We ran rev-vdW-DF2 on the band of the Si-B stretch of BH bonded to B and Si (mixed with the motion of the slab's own bonds; one mode per cell) at the reacting site after the step Si-H* + B2H6 → Si-B2H5* + H2 on dimerized Si(100) slab (2×1 reconstruction, one terminal H per dimer atom) (in-plane cell area of 1.2 nm²) (remark: not checked against measurements; the product may have lower forms) and found that its absolute IR intensity A per cell (E-field perpendicular to the surface) is 1.8 km/mol.
We ran RPBE on rescaled r2SCAN geometries on one carbon atom introduced into the amorphous Ta50N32O18 structure (mean of the supercells, without zero-point correction) (remark: not checked against measurements; a most stable site has a host atom moved to another place, and a lower one may have been missed; a cell of the glass isn't fully settled; the settled glass's own saddles weren't calculated, which makes the barrier unsure; leaves out a cell with no converged saddle; for H in metallic glasses such barriers are mostly above the measured ones; a learned potential made the glass) and found that its activation barrier for diffusion is 3.40 eV.
When a Si dangling bond (backed by one Ge, one O and one Si) near the interface of HfO2/SiO2 on Si0.5Ge0.5(001) strained to Si (0.7 Å into the Si0.5Ge0.5 from interface 1, the upper (001) face of Si0.5Ge0.5 against SiO2, total charge 0, reaction: Si• + HF → Si-F + H) is calculated with HSE06 hybrid DFT (remark: one path at one site in one model; an end point may not be fully relaxed; not checked against measurements), the reaction energy ΔE_r with non-interacting reactants and non-interacting products is -0.03 eV.
We ran DD-PBE0 on interstitial oxygen in low-density amorphous InGaZnO4 (5.24 g/cm³) (where the defect of charge 0 is a peroxide species, first O coordinated to Ga at 1.89 Å and Zn at 2.11 Å, second to Ga at 1.93 Å and Zn at 2.18 Å, E_F at the bottom of the conduction band, with respect to 1/2 O2) (remark: a learned potential made the glass; not checked against measurements, and a related check on crystals missed; one site in one model; includes a lasting rearrangement of the glass) and found that its energy of formation for charge state -2 is -2.54 eV.
When Bi migration by the vacancy mechanism in Nb2N (P-31m) (on Nb's site, paired with a vacancy of Nb) is calculated with PBEsol on r2SCAN geometries (remark: not checked against measurements; the host rearranges differently round the pair and the lone vacancy), the solute–vacancy binding energy (positive = attractive) is 1.67 eV.
When the Al_{Zr}-H_{i} associate in ZrHfO4 (Pc) (net spin moment: 1 μB for charge +1, 0 μB for charge 0) is calculated with r2SCAN meta-GGA (remark: the same atoms are lower as another defect; one charge would lose its carrier to a band; from an extrapolated curve; such values missed their lab check), the Franck–Condon shift d_FC in charge state +1, from the geometry of charge state 0 is 1.04 eV and the HR factor, q = +1, starting at the q = 0 geometry is 38.
When CH3C(O)CHC(CH2)O(ads) on Ir(100) is calculated with rev-vdW-DF2 (remark: this method missed its lab check), the formation energy E_f with respect to gaseous CH4, H2O and H2 is 3.65 eV.
We ran r2SCAN meta-GGA on Si dangling bond back-bonded to two Si and one O near the HfSiO4/Si(001) interface (0.7 Å into the Si from interface 1, the upper (001) face of Si against HfSiO4, total charge 0, reaction: Si• + H2O → Si-OH + H) (remark: one path at one site in one model; the start was held apart, and is no minimum; the released atom ends up bonded, not free; more than one step, with one saddle converged; the path dips below its start; only H's modes are counted; not checked against measurements) and found that its forward-barrier shift from zero-point motion with hydrogen is -0.212 eV, its ZPE correction to the forward barrier (D) is -0.150 eV, its ZPE correction to the reverse activation energy (H) is -0.086 eV, its zero-point contribution to the barrier of the back reaction with deuterium is -0.061 eV, its zero-point energy correction to the reaction energy, with hydrogen is -0.125 eV and its zero-point energy correction to the reaction energy, with deuterium is -0.089 eV.
When Ni_{Al} in AlGa7As8 (F-43m) (ordered phase of the alloy) is calculated with r2SCAN meta-GGA, the Bader charge of the Ni atom in charge state 0 is 0.37 e, the Bader charge of the Ni atom in charge state -1 is 0.34 e and the Bader charge of the Ni atom in charge state -2 is 0.19 e.
We ran r2SCAN+rVV10 on N-covered NiAl(110) at a coverage of 4.3 N atoms/nm², starting from the clean surface (surface area of 0.92 nm² per cell) (remark: a rebuilt layer, which a real surface needn't reach; from a provisional projection) and found that its ICOHP before modification, averaged over the intact back bonds between Ni and lifted surface Al bound to 2 added N is -1.43 eV and its mean ICOHP after surface treatment for the intact aluminum–nickel back bonds of a lifted surface Al attached to 2 added N is -1.66 eV.
When the reaction N-H* + InCl3 → N-InCl2* + HCl (first ligand exchange) on β-Si3N4(0001) terminated with 6.0 NH2 and 6.0 NH groups per nm² (in-plane supercell area of 1.50 nm²) is calculated with r2SCAN+rVV10 (remark: this method missed its lab check on barriers), the reaction barrier with respect to the adsorbed initial state is 0.80 eV, the transition-state energy relative to the separated reactants is -1.23 eV, the reverse barrier, transition-state energy minus that of an intermediate is 0.33 eV and the effective activation barrier E_eff (maximum height of any state above any preceding state, desorption included) is 1.85 eV.
When an extra Y atom in amorphous SiOₓ with x = 1.5 (defect charge 0, energetically preferred site of each cell, arithmetic mean over cells) is calculated with DD-PBE0 on r2SCAN geometries (remark: not checked against measurements; the glass is a bond-switching model), the E_sol (ref. free Y atom) is -3.15 eV.
We ran r2SCAN on r2SCAN+rVV10 geometries on a surface Zr atom (bonded to 6 O, and to N of the adsorbate; 0.8 Å below the adsorbate-free surface's top heavy atom; one of 2 alike) beside intact adsorbed Zr(NMe2)4 on pristine monoclinic ZrO2(-111) (adsorbate coverage of 0.75 per nm²) (remark: at best metastable, as a reacted form is lower) and found that its ground-state Bader charge of Zr is 2.63 e, its Zr Bader charge (core-hole state, incl. hole charge) is 2.65 e and its initial-state Zr 3d5/2 CLS range over like atoms (max − min) is 0.14 eV.
We ran rev-vdW-DF2 on an ordered monolayer of the alkyne C12H5F17 (R-C≡CH → RCC* + ½ H2, R = 1H,1H,2H,2H-perfluorodecyl) on clean Ta(110) (surface density 2.61 molecules per nm², 1 in each cell) (remark: this kind of calculation missed its lab check; such tilts were far too large) and found that its chain tilt with respect to the substrate normal is 46 °.
When one O atom on free-standing graphene with a four-atom hole (one C and its three neighbours) is calculated with r2SCAN+rVV10 (remark: barely checked against measurements; a lower site may be missing), the adsorption energy at the most favorable site (isolated-atom reference, positive if exothermic) is 7.40 eV, the adsorption energy referenced to ½ O2, at the deepest site is -4.60 eV and the energy of the deepest site relative to adsorption on the pristine sheet is -5.61 eV.
We ran r2SCAN meta-GGA on a vacancy of Hf next to a vacancy of O in HfSiO4 (I41/amd) (charge 0) (remark: such values missed their lab check, which had only other elements; the frozen core may make Hf's shifts 10 to 20% too large) and found that its Hf 4f XPS binding energy shift from the pristine host (initial-state approximation, one atom 3.0 Å away from the defect center) is -0.09 eV, its Hf 4f XPS binding energy shift from the pristine host (initial-state approximation, one atom 3.5 Å away from the defect center) is -0.77 eV and its Hf 4f XPS binding energy shift from the pristine host (initial-state approximation, one atom 3.7 Å away from the defect center) is -0.40 eV.
We ran PBEsol on HSE06 geometries on interstitial O (charge -2; 1.8 Å into the amorphous InGaZnO4 from the interface; nearest its centre are O at 0.0 Å, Zn at 1.9 Å and Ga at 1.9 Å) in a stack of a-SiO2/a-InGaZnO4 stack (remark: atoms' shifts narrowly missed their lab check; one small model of the interface; includes a wider rearrangement of the stack) and found that its initial-state Zn 2p BE with the defect minus that without it, for one atom 1.9 Å from the defect center is -0.50 eV, its initial-state Ga 2p BE with the defect minus that without it, for one atom 1.9 Å from the defect center is -0.96 eV, its initial-state In 3d BE with the defect minus that without it, for one atom 2.0 Å from the defect center is -0.65 eV, its defect-induced chemical shift of the oxygen 1s binding energy (initial state, one atom, lower-valued of 2 environments at 2.6 Å from the defect centre) is -0.90 eV, its initial-state ΔBE(O 1s) due to the defect (single atom, higher ΔBE of 2 site types 2.6 Å from defect center) is -0.62 eV and its initial-state O 1s BE with the defect minus that without it, for one atom 2.7 Å from the defect center is -0.76 eV.
When an ordered monolayer of the carboxylic acid C8H8O2 (R-COOH → RCOO* + ½ H2, R = benzyl) on clean Cu(111) (surface density 3.64 molecules per nm², 1 in each cell) is calculated with r2SCAN+rVV10 on rev-vdW-DF2 geometries (remark: this kind of calculation missed its lab check; such changes were mostly too negative), the work function difference (coated minus uncoated) is -0.69 eV.
When a short-circuited Mo(110)/ZrO2(001)/Mo(110) capacitor with a polar Pca2_1 film (8 cation planes thick, bcc Mo strained to fit the film, abrupt single-domain model, polarization counted from cubic fluorite, with 1/2 O removed and 1/2 F added for each outermost cation at its top interface, polarized toward the top interface, at the interface that the polarization points away from) is calculated with r2SCAN+rVV10 (remark: not checked against measurements), the interplanar distance from the film's interfacial cation layer to the nearest electrode plane is 2.80 Å, the rumpling of the electrode's first atomic plane is 0.28 Å, the net Bader charge on the half of the electrode adjacent to the interface is 3.12 e/nm², the avg. Bader charge, outermost film O is -1.24 e and the height of the film's outermost O atom relative to its last cation plane is 1.51 Å.
We ran r2SCAN+rVV10 on the Ni monomer at an A step (square microfacet) on Rh(111) (remark: this method missed its lab check on barriers; the slab's magnetism may be an artefact) and found that its E_a for hopping on the upper terrace is 0.189 eV, its E_a for hopping along the step foot is 0.600 eV, its interlayer diffusion barrier by the exchange (push-out) mechanism, from the upper step edge is 0.552 eV and its Ehrlich–Schwoebel barrier for exchange (step-descent saddle energy minus terrace saddle energy) is 0.463 eV.
We ran HSE06 ΔSCF on an O atom (bonded to 1 Si at 1.58 Å and 1 Ga at 1.79 Å with an angle of 124°; 4.6 Å from the defect's centre; 0.6 Å into the amorphous SiO2 from the interface) at an O vacancy (charge 0; 1.4 Å into the amorphous SiO2 from the interface) in a stack of SiO2 film on the GaN(1-100) substrate (remark: atoms' shifts narrowly missed their lab check; one small model of the interface) and found that its O 1s core-level shift (CLS) referenced to the same atom in the defect-free cell is -0.08 eV.
We ran r2SCAN meta-GGA on N trapped at a vacancy of O in RuO2 (P42/mnm) (nearest neighbors of N: 3 Ru) (remark: not checked against measurements; run without spin, though r2SCAN would give the crystal moments) and found that its interstitial N–vacancy binding energy without zero-point correction (positive = attractive) is 5.44 eV and its binding energy E_b between the vacancy and the N interstitial (zero-point vibrations included, positive if binding is favourable) is 5.45 eV.
We ran DD-PBE0 on HSE06 geometries on Ta_{Al} in alpha-Al2O3 (charge -3, spin 1/2, about C1 symmetry, nucleus: Al with 4 O at 1.80 to 2.12 Å, 2.67 Å from the atom with the most spin) (remark: this charge is never the stable one; the isotropic part lacks core polarization) and found that its isotropic ²⁷Al HFCC is 16.8 MHz and its ²⁷Al dipolar hyperfine coupling b (A_∥ = a_iso + 2b) is 7.35 MHz.
We ran ωB97M-V//ωB97X-D3(BJ) on the gas-phase ion-pair formation e⁻ + InMe(NMe2) → InMe⁻ + NMe2⁺ (rearranged) + e⁻ (remark: not checked against measurements) and found that its thermochemical threshold at 0 K is 6.68 eV.
When oxygen vacancy (V_O) in amorphous gallium zinc oxide with Ga:Zn = 5:1 (sample #4, 174 atoms) is calculated with HSE06 hybrid DFT (remark: a learned potential made the glass; not checked against measurements; the RPA puts such levels lower in energy), the CTL (+2/0) depth from the CBM, most stable site at each charge is 0.58 eV.
We ran PBE0-D3(BJ)/SMD//B3LYP-D4 on the aqueous cleavage of the Si-Si bond of SiH(SiH3)2-SiH3 (a cluster model of silicon) by F⁻ (no further explicit waters, etchant at 1 mol/L, associative path) (remark: this method missed its lab check; rough, as its top isn't a saddle; with so few waters the barrier may be far off) and found that its Gibbs energy of activation at 25 °C taken as the largest increase from the reactants or any preceding minimum is 73.2 kJ/mol and its log10 of the per-bond transition state theory rate in s⁻¹ at 25 °C in 1 M etchant is 0.0.
When Ga-site Al near the a-Al2O3/a-InGaZnO4 interface (interface 1, depth 1.1 Å into a-InGaZnO4, 4 oxygen neighbors) is calculated with HSE06 hybrid DFT (remark: one site in one model; shallow levels aren't counted), the lowest-formation-energy charge state with the Fermi level at the valence band edge of amorphous InGaZnO4 is 1 e and the thermodynamically stable charge state for E_F at the a-InGaZnO4 CBM is 0.00 e.
When an In atom (bonded to 6 O at 2.10 to 2.38 Å) in amorphous In-Ga oxide (In:Ga = 2:1) (defect-free, quenched sample 4) is calculated with LAK on r2SCAN geometries (remark: such values missed their lab check, which had only other elements; a learned potential made the glass), the QCC C_Q for In-115 is -167 MHz.
When Zn_{Nb} in zeta-Nb2O5 (μ_i = μ_i(pure element) for every species) is calculated with HSE06 hybrid DFT (remark: a hybrid suits this metal reservoir poorly; not checked against measurements), the formation energy in the -3 charge state with the Fermi level at the valence band maximum is 14.12 eV.
We ran r2SCAN with HSE06 band edges on Y on C's site in Si2CN4 (Aea2) (remark: such peaks were too low in GaN; this method missed its lab check on levels) and found that its PL peak position for radiative electron capture by the 0 charge state is 1.69 eV.
When the reaction Si-H + NH3 → Si-NH2 + H2 of one molecule with one Si-H bond in silicon (amorphous, hydrogenated, 10 at.% H, cell formula H12Si108) (at one representative 1.5 Å bond, attacked Si with bond lengths Si–H 1.50 Å and Si–Si 2.30, 2.32 and 2.32 Å, leaving H bonded to 1 Si) is calculated with rev-vdW-DF2 on r2SCAN+rVV10 geometries (remark: not checked against measurements; a learned potential made the glass; other bonds change too; some cells of the glass have a lower form), the energy of the pre-reaction complex relative to the gas-phase molecule and the bare glass is -0.44 eV.
We ran r2SCAN+rVV10//rev-vdW-DF2 on Rh(CH2CHCH2)(CO)(ad) → Rh(CH2CHCH2)(ad) + CO(ad) on RhSi(011) (MnP prototype, axis lengths b < a < c, Si-terminated) with Si precoverage 15.2 nm⁻² (in-plane cell area 1.58 nm²) (remark: the same calculation in rev-vdW-DF2 missed its lab check on clean surfaces' barriers; the surface itself rearranges; the clean surface's value is doubtful) and found that its ΔΔE_TS (covered − clean, each vs. gas phase) is -0.80 eV.